DFT results

Formula & Symmetry & System & Functional & Remark & Result \\
\hline
atomic hydrogen adsorbed on ruthenium (0001) with chlorine preadsorbed at 6.9 atoms/nm² & - & lateral cell area: 1.02 nm² & RPBE//rev-vdW-DF2 & the same calculation in rev-vdW-DF2 missed its lab check on clean surfaces & energy of formation from H$_2$(g) -0.10 eV; ΔΔE_ads vs. clean surface (positive = weaker binding) 0.37 eV \\
α-quartz silicon(IV) oxide & P3$_2$21, No. 154 & H interstitial, spin-polarized, total moment 1 μB at charge state 0 and 0 μB at charge state -1 & r2SCAN + one-dimensional multiphonon theory with HSE06 coupling & one charge is never the lowest (negative U); near or past the s-wave limit, so it only shows fast capture; depends on where the coupling is taken; such values missed their lab check badly, and real capture can be far faster & σ$_n$(T = 300 K) for direct multiphonon capture of an electron at a defect of charge 0 2.8e-13 cm² \\
amorphous In-Zn mixed oxide with a molar In-to-Zn ratio of 1:1 & - & In atom (bonded to 6 O at 2.18 to 2.28 Å), pristine, quenched model 2 & r2SCAN with semicore states & such values missed their lab check, which had only other elements; a learned potential made the glass & ¹¹⁵In NMR quadrupolar coupling parameter C_Q 199 MHz \\
SiF$_3$N(CH$_3$)$_2$ adsorbed on Si-terminated PtSi(011) (axes b < a < c) & - & - & detailed balance with unit sticking on r2SCAN+rVV10//rev-vdW-DF2 & the same calculation in rev-vdW-DF2 missed its lab check on binding energies & log10 of the rate constant for desorption in s⁻¹ at 200 °C 7.5; log10 of the rate constant for desorption in s⁻¹ at 300 °C 9.4; log10 of the rate constant for desorption in s⁻¹ at 400 °C 10.6 \\
B3 aluminium arsenide & - & Mg interstitial, charge state +2 & r2SCAN meta-GGA & - & onsite force constant Φ$_{ii}$ of the magnesium atom along any direction 8.1 eV/Å² \\
amorphous InGaZnO4 & - & In atom (bonded to 5 O; 2.89 Å from the defect) at interstitial H (charge +1; as a hydroxyl; nearest metals Zn at 2.5 Å, Ga at 2.5 Å, In at 2.6 Å, Zn at 2.6 Å and In at 2.9 Å) & LAK on r2SCAN geometries & such values missed their lab check, which had only other elements; a learned potential made the glass; includes a lasting rearrangement of the glass & ¹¹⁵In NMR quadrupolar coupling parameter C_Q -130 MHz \\
organosilicate glass (SiCOH) in porous form (methyl:Si = 2:3, cell formula Si$_{27}$C$_{18}$O$_{45}$H$_{54}$) & - & reaction Si-O + NH3 → Si-NH2 + H-O of one molecule with one Si-O bond, scissile bond of 1.64 Å chosen to give a low-energy transition structure, attacked Si center bearing 3 O and 1 C, departing O 2-fold coordinated by Si with a bond angle of 131° & PBE0-D3(BJ) on r2SCAN+rVV10 geometries & not checked against measurements; the glass is a bond-switching model & pre-reactive complex energy relative to the separated reactants (free molecule and empty glass) -0.31 eV \\
interstitial As at the Σ13 (510)[001] symmetric tilt grain boundary in diamond-cubic Si & - & most stable site, charge 0, one solute atom per 1.51 nm² & r2SCAN meta-GGA & - & nearest Si neighbor distance of the As solute 2.29 Å; net Bader charge of the As solute -0.87 e; local magnetic moment of the As solute from Hirshfeld analysis 0.42 μB; V$_{Vor}$(As solute) 21.9 Å3 \\
clean (10-10) facet of AlN & - & etch step Br2(g) → Br (on 1 Al and 1 N) + Br (on 1 Al) (Br2 breaking its Br-Br bond), 0.93 nm² slab model & r2SCAN+rVV10 & charges from the smooth valence density & atoms-in-molecules charge on the reacting aluminum atom in the transition structure 2.38 e; atoms-in-molecules charge on the reacting nitrogen atom in the transition structure -1.94 e \\
gas-phase reaction Al(CH3CH(CH2)CH3)I2 → AlI2 + CH3CH(CH2)CH3 & - & - & PBE0-D3(BJ) & not checked against measurements & molar reaction enthalpy at 298 K 303.6 kJ mol⁻¹; reaction entropy at 298 K and 1 bar 185 J/(mol K) \\
gas-phase reaction Ga(NiPr2)3 → Ga(NiPr2)2 + NiPr2 & - & - & ωB97M-V//PBE0-D3(BJ) & not checked against measurements & bond dissociation enthalpy (BDE) at 298 K 293.6 kJ mol⁻¹; ΔG$_r$ at 298 K and 1 bar 223 kJ mol⁻¹; ΔG$_r$ at 500 K and 1 bar 175 kJ mol⁻¹; ΔG$_r$ at 700 K and 1 bar 129 kJ mol⁻¹ \\
isolated system of one neutral beryllium atom and one neutral germanium atom & - & lowest state found, referenced to the free atoms & scalar-relativistic ωB97M-V & not checked against measurements & interaction energy ΔE$_{int}$ at 0.35 Å 737.5 eV; interaction energy ΔE$_{int}$ at 0.4 Å 538.0 eV; interaction energy ΔE$_{int}$ at 0.45 Å 399.4 eV; interaction energy ΔE$_{int}$ at 0.5 Å 298.0 eV; interaction energy ΔE$_{int}$ at 0.6 Å 168.4 eV; interaction energy ΔE$_{int}$ at 0.7 Å 99.59 eV \\
monoclinic gallium sesquioxide & - & Al-for-Ga substitution next to an O self-interstitial, charge -1, spin 1/2, on the Ga site with 6 O at a mean 2.00 Å, about C1 symmetry, nucleus: Ga with 5 O at 1.86 to 1.99 Å, 1.99 Å from the atom with the most spin & PBEsol on HSE06 geometries & this charge is never the stable one & e²qQ/h for ⁶⁹Ga -15.7 MHz; Voronoi spin population of the atom -0.007 electrons \\
amorphous In-Ga mixed oxide with a molar In-to-Ga ratio of 1:2 & - & O atom (bonded to 2 In and 1 Ga; 2.70 Å from the defect) at interstitial H (charge -1; as a hydroxyl; nearest metals In at 2.4 Å, In at 2.7 Å, In at 2.7 Å, In at 2.8 Å and In at 3.0 Å) & r2SCAN meta-GGA & not checked against measurements; a learned potential made the glass; it may ionize in a larger cell; metals trap two of the electrons, and in HSE06 such forms are almost never as stable as charge +1; includes a lasting rearrangement of the glass; without the cell's charged background, about 0.2 eV higher per unit of positive charge; with the core hole its sign may differ & initial-state O 1s core-level binding energy shift relative to the O average in the defect-free film 0.17 eV; initial-state O 1s core-level binding energy shift relative to the same atom in the defect-free structure -0.05 eV \\
defect complex of an oxygen vacancy and an added fluorine atom near the a-Al$_2$O$_3$/a-InGaZnO$_4$ heterointerface & - & depth in a-Al$_2$O$_3$ = 2.0 Å, relative to interface 2 & HSE06 hybrid DFT & one site in one model; not checked against measurements & energy gain on capture of a free F atom (positive if bound) without change of the charge state +1 7.42 eV \\
one Nb atom on free-standing monolayer 1H-MoS2 with a 21.8° tilt boundary of pentagons and heptagons, with S-S bonds & - & - & RPBE on r2SCAN+rVV10 geometries & the same calculation in r2SCAN+rVV10 missed its lab check & −ΔE$_{ads}$ at the most stable site, relative to the free atom 7.61 eV; ΔE at the most stable site, relative to an adatom on the defect-free sheet -5.45 eV \\
amorphous Si$_3$N$_4$ with surface densities of 4.3 NH$_2$ and 4.3 NH per nm² & - & reaction Mo(CO)6 → MoC6O6(NH2)* (in which the surface's Si-N bond parts, with what it took from the surface in brackets) at a full inhibitor layer of 2,2,6,6-tetramethyl-3,5-heptanedione (enol) (bound by Hthd + NH2* → C11H19O2* + NH3; 1.7 per nm²), slab cell with a surface area of 1.16 nm² & ωB97M-V//r2SCAN+rVV10 & not checked against measurements; from a constrained structure, not a true saddle; its edge-sharing tetrahedra may be unusually reactive; one patch of a glass that a learned potential made; the slab has a lower form & apparent activation energy relative to the separated reactants 4.25 eV; E$_a$ from the adsorbed state 4.75 eV; E$_{TS}$(inhibited) − E$_{TS}$(uninhibited), each at its best site 3.08 eV \\
wurtzite GaN alloyed with Sc at 33.3% of the cation sites & - & (0001) film, -1% biaxial strain, Ga$_{32}$Sc$_{16}$N$_{48}$ SQS cell, homogeneous polarization switching via the h-BN-like structure & HSE06 on r2SCAN+rVV10 geometries & - & calculated band gap (at the transition state) 3.37 eV \\
zircon-type ZrSiO$_4$ & - & Si vacancy, charge -1, spin 1/2, about C1 symmetry, nucleus: Zr with 8 O at 1.95 to 2.37 Å, 4.3 Å from the atom with the most spin & HSE06 hybrid DFT & the state is in doubt; the isotropic part is numerically unsure by about 3 MHz; the isotropic part lacks core polarization & zirconium-91 principal hyperfine coupling (smallest in magnitude) -2.89 MHz; intermediate-magnitude principal value of the ⁹¹Zr hyperfine tensor -3.02 MHz; largest-magnitude principal value of the ⁹¹Zr hyperfine tensor -4.62 MHz \\
CaPd5 & P6/mmm & - & DFT (PBEsol) & not checked against measurements & resistivity–mean free path product for transport along a, constant-λ approximation 11.7 ×10⁻¹⁶ Ω m²; ρ₀λ product along c (constant mean free path approximation) 6.50 ×10⁻¹⁶ Ω m²; directionally averaged resistivity–mean free path product, constant-λ approximation 9.22 ×10⁻¹⁶ Ω m² \\
gas-phase reaction Si(NMe2)3(OtBu) → Si(NMe2)3 + OtBu & - & - & a collision-limit estimate on ωB97M-V//PBE0-D3(BJ) & not checked against measurements & log10 of the upper-bound first-order rate constant (s⁻¹) in the high-pressure limit at 200 °C -35.9; log10 of the upper-bound first-order rate constant (s⁻¹) in the high-pressure limit at 300 °C -25.9; log10 of the upper-bound first-order rate constant (s⁻¹) in the high-pressure limit at 400 °C -19.0 \\
amorphous In-Ga-Zn oxide (In:Ga:Zn = 1:2:1) & - & O vacancy (charge +1; the missing O was bonded to 2 Ga and 1 Zn; nearest metals Ga at 1.9 Å, Zn at 1.9 Å, Ga at 1.9 Å, Ga at 3.1 Å and Ga at 3.3 Å) & r2SCAN meta-GGA & not checked against measurements; a learned potential made the glass; the structure isn't a minimum in HSE06; this form is never the stable one in HSE06 & standard deviation of the full EPR spectrum due to In, Ga and H hyperfine splittings 41.0 mT; residual In, Ga and H hyperfine-induced ESR width without the dominant nucleus (SD of the full spectrum about its centre) 20.5 mT; spin participation number divided by the number of atoms in the cell (N ≈ 170) 0.066 \\
bare Cu(111) & - & one impact of a neutral 50 eV Ar atom, incident along the normal, aimed at a point 0.1 Å from the middle of the widest gap between the top atoms, on a line that passes 1.36 Å from Cu at the top and 1.47 Å from Cu at the top, slab at 0 K, depths below the host's highest atom, negative above it & r2SCAN molecular dynamics & one trajectory, not a mean & projectile d$_{NN}$ (t = 22.7 fs) 1.53 Å; projectile d$_{NN}$ (t = 29.2 fs) 1.64 Å; projectile d$_{NN}$ (t = 90.4 fs) 2.66 Å; projectile d$_{NN}$ (t = 213.7 fs) 2.45 Å; projectile d$_{NN}$ (t = 301.7 fs) 3.19 Å; projectile d$_{NN}$ (t = 353 fs) 4.46 Å \\
4H-SiC (P63mc) doped with indium to 1.3×10²¹ cm⁻³ (2.78% of the carbon sites) & - & periodically repeated neutral dopants, h site coordinated by 4 Si, r2SCAN lattice constants of the pristine host, site symmetry 3m, no SOC & TASK on r2SCAN geometries & not checked against measurements; another form is close in energy, and other methods may prefer it & dopant scattering strength for holes 0.27 eV from the band edge at scattering vector 0.79 Å⁻¹, as rms matrix element times cell volume 86 eV Å³ \\
gas-phase dissociation AlMe(OMe)2⁻ → AlMe(OMe)⁻ + OCH3 & - & - & ωB97M-V//ωB97X-D3(BJ) & not checked against measurements; the ion is at best metastable & dissociation energy at 0 K 3.63 eV \\
PCl$_3$ adsorbed on the clean Ir(111) surface & - & not dissociated, surface concentration 0.98E14 cm-2 & vdW-DF2 & at best metastable, as a reacted form is lower in r2SCAN+rVV10 & closest bonding distance of adsorbate P to surface Ir 2.22 Å \\
near-interfacial V_O in an amorphous Al$_2$O$_3$/InGaZn$_4$O$_7$ bilayer, both layers amorphous & - & 2.6 Å into the amorphous InGaZn4O7 from interface 2, total charge +2, reaction: H in the O vacancy + H on a nearby anion → the vacancy + H2 & r2SCAN + harmonic transition-state theory & one path at one site in one model; the reactants have a lower arrangement; only H's modes are counted; no tunnelling; not checked against measurements & hydrogen/deuterium rate ratio of the forward reaction at 125 °C 3.1; hydrogen/deuterium rate ratio of the forward reaction at 400 °C 2.2 \\
Si$_{0.5}$Ge$_{0.5}$(100)-(2×1), with one F on each dimer atom & - & etch step (*Ge)2GeF2 + F2(g) → (*Ge)GeF3 + *GeF (F2 breaking the Ge-Ge back bond; once the site has reacted with 1 F2), A = 1.22 nm² per surface cell & r2SCAN+rVV10 & not checked against measurements; one random arrangement of the alloy & adsorption energy before reaction (negative if bound) -0.20 eV; product energy with respect to the separated reactants -6.10 eV; ΔE$_{rxn}$ (separated reactants → product, most favourable site found) -6.23 eV \\
Ti(CH$_2$)(CH$_3$)* → Ti(CH$_3$)* + CH$_2$* on Al-terminated Al$_3$Ti(110) & - & - & harmonic transition-state theory on RPBE//rev-vdW-DF2 & the saddle has no imaginary mode on a rigid slab & 200 °C forward rate constant, log10(k/s⁻¹) 5.8; 300 °C forward rate constant, log10(k/s⁻¹) 7.3; 400 °C forward rate constant, log10(k/s⁻¹) 8.3; log10(k$_{rev}$/s⁻¹) at 300 °C, per site at unit coverages 12.1 \\
NiAs-type rhodium monotelluride & - & - & r2SCAN + SOC + Boltzmann transport & the same calculation in r2SCAN missed its lab check & a-axis phonon-limited resistivity at 673 K 67.6 μΩ·cm; c-axis phonon-limited resistivity at 673 K 57.6 μΩ·cm; orientationally averaged phonon-limited resistivity at 673 K 63.9 μΩ·cm \\
Gd,Sc-codoped polar orthorhombic (Pca2_1) HfO$_2$ with Gd on 6.25% and Sc on 6.25% of the cation sites and compensating vacancies on 3.12% of the O sites & - & fully relaxed at zero stress, one Hf$_{28}$Gd$_2$Sc$_2$O$_{62}$ special quasirandom structure, uniform switching path that exchanges the polar and spacer layers & HSE06 on r2SCAN+rVV10 geometries & 4f levels left out & calculated band gap (at the transition state) 5.71 eV \\
short-circuited RuAl/KNbO$_3$/RuAl (001) heterostructure with Ru-terminated RuAl and with KNbO$_3$ in the tetragonal P4mm phase & - & 17 cation planes with KO outermost, RuAl (structure type CsCl) strained to the film's in-plane cell, sharp-interface monodomain model & LDA on r2SCAN+rVV10 geometries & not checked against measurements; the electrode is strained by up to 5.8%; sensitive to the k-mesh; carriers spilled into the film in r2SCAN+rVV10, so barriers and fields reflect a pinned band edge, not the interface & out-of-plane electric field in the film (negative when opposite to the polarization) -1.2 MV/cm \\